## O interstitial defect in amorphous InGaZnO4, at a site where it rests at charge 0 as a peroxide ion, with O bonded to Ga at 1.87 Å, Zn at 2.24 Å, and O bonded to Zn at 2.02 Å, Zn at 2.17 Å, In at 2.31 Å, Fermi level at the conduction band minimum, against ½O2
HISS results
remark: a learned potential made the glass; not checked against measurements, and a related check on crystals missed; one site in one model; includes a lasting rearrangement of the glass
defect formation energy E^f[X^q] for q = 0: 0.93 eV

## Al-site In near the a-Al2O3/a-In3GaZn2O8 interface, 1.0 Å into the amorphous Al2O3 from interface 2, at a site bonded to 5 O, Fermi level at the VBM of amorphous In3GaZn2O8, against tetragonal In and fcc Al
HSE06 results
remark: one site in one model; a hybrid's energy for a metal is a doubtful reference; not checked against measurements
E^f (q = 0): 3.34 eV

## CH2 on Ru(0001) with 0.6 p-cymene nm⁻² preadsorbed, 1.59 nm² cell, cymene: p-cymene
rev-vdW-DF2 results
remark: this method missed its lab check on clean surfaces
formation energy w.r.t. CH4(g) + H2(g): 0.47 eV

## N on O's site near the interface of Al2O3 on GaN(0001), 1.1 Å into the amorphous Al2O3 from interface 1, the Ga face, (0001), of GaN against Al2O3, at a site bonded to 2 Al + 1 Ga, Fermi level at the VBM of GaN, against N2 molecules and O2 molecules
HISS results
remark: one site in one model; includes a wider rearrangement of the stack; not checked against measurements
E^f (q = +4): 3.03 eV

## Si(CH3)2 on η2-CuAl(001) with mixed Al/Cu termination (cell axes ordered b < c < a)
optB88-vdW//rev-vdW-DF2 results
remark: the same calculation in rev-vdW-DF2 missed its lab check
energy of formation from CH4(g), SiH4(g) and H2(g): -0.02 eV

## arsenic vacancy near the interface between Al2O3 and In-terminated InAs(001), 2.0 Å into the InAs from interface 1, the upper cation-terminated (001) face of InAs against Al2O3, at a site bonded to 4 In, Fermi level at the VBM of InAs, against grey As
r²SCAN results
remark: one site in one model; includes a wider rearrangement of the stack; not converged with the cell's size; not checked against measurements
E^f (q = -3): 5.08 eV

## Mo(CO) adsorbed on Mo/Si-terminated tetragonal MoSi2(110)
rev-vdW-DF2 results
remark: this method missed its lab check; some starts fell apart, so it may be short-lived
formation energy taking Mo(s), CH4(g), H2O(g) and H2(g) as the reference states: 2.68 eV

## HfH(NH) adsorbed on Hf/N-terminated HfN(100)
optB88-vdW//rev-vdW-DF2 results
remark: the same calculation in rev-vdW-DF2 missed its lab check
energy of formation from Hf(s), NH3(g) and H2(g): -1.38 eV

## SiHCl2/Si-terminated TaSi2(10-12) with an Br precoverage of 7.9 nm⁻², 1.53 nm² cell
optB88-vdW//rev-vdW-DF2 results
remark: the same calculation in rev-vdW-DF2 missed its lab check on clean surfaces; the surface itself rearranges; the layer rearranges into a higher form than its reference, and a lower one may exist; the layer has a lower arrangement that the search missed; may include a further rebuilding of the surface
energy of formation from HCl(g), SiH4(g) and H2(g): -1.31 eV

## H adatom on Rh(111) with 1.9 MeCp per nm² preadsorbed, 1.57 nm² cell
optB88-vdW//rev-vdW-DF2 results
remark: the same calculation in rev-vdW-DF2 missed its lab check on clean surfaces
formation energy relative to H2(g): -0.43 eV

## P vacancy near the interface between HfO2 and In-terminated InP(001), 4.9 Å into the InP from interface 2, the lower cation-terminated (001) face of InP against HfO2, at a site bonded to 4 In, Fermi level at the VBM of InP, against black P
HSE06 results
remark: one site in one model; not checked against measurements
E^f (q = +1): 1.92 eV
E^f (q = 0): 2.98 eV
E^f (q = -1): 3.70 eV
E^f (q = -2): 5.36 eV

## SiH2CH3 adsorbed on Pt(111)
r²SCAN+rVV10//rev-vdW-DF2 results
remark: the same calculation in rev-vdW-DF2 missed its lab check
energy of formation from CH4(g), SiH4(g) and H2(g): -1.32 eV